{"compound": "low-density amorphous InGaZnO4 (5.53 g/cm³)", "system": "O atom (bonded to 2 Ga and 1 Zn at 1.84 to 2.02 Å), quenched, defect-free, sample ID 7", "method": "r2SCAN with semicore states", "remark": "such values missed their lab check; a learned potential made the glass", "nuclear quadrupole coupling constant C_Q of ¹⁷O [MHz]": 4.08}